At the transition-state theory on r2SCAN+rVV10 level, one HCl molecule in organosilicate glass (SiCOH) with two methyl groups to three Si (modelled as Si27C18O45H54) (at one cell's bottleneck, centred 2.34 Å from the nearest atom of the undisturbed glass, closest contact H to H 1.97 Å) (remark: not checked against measurements; the glass is a bond-switching model; one of the path's saddles is unconfirmed, so the barrier may be too low; a lower path may be missing; the top is approximate, as no saddle converged; uncertain by an order of magnitude or more; a real film may be far more permeable) shows a common logarithm of that cell's permeation coefficient in mol/(m s Pa) for a dilute gas at 200 °C of -13.6 and a common logarithm of that cell's permeation coefficient in mol/(m s Pa) for a dilute gas at 400 °C of -13.6. According to transition-state theory on r2SCAN+rVV10, one He atom in Si₃₂C₁₆O₄₈H₃₂ supercell representing OSG (SiCOH) with one CH₂ bridge per three oxygen bridges (in the ring of 7 Si, 1 C and 6 O forming one cell's limiting constriction, whose centre lies 2.03 Å from the nearest atom of the undistorted network, shortest contact 2.25 Å for He···O) (remark: not checked against measurements; the glass is a bond-switching model; uncertain by an order of magnitude or more; a real film may be far more permeable) has a common logarithm of that cell's permeation coefficient in mol/(m s Pa) for a dilute gas at 25 °C of -19.4, a common logarithm of that cell's permeation coefficient in mol/(m s Pa) for a dilute gas at 200 °C of -17.1 and a common logarithm of that cell's permeation coefficient in mol/(m s Pa) for a dilute gas at 400 °C of -15.9.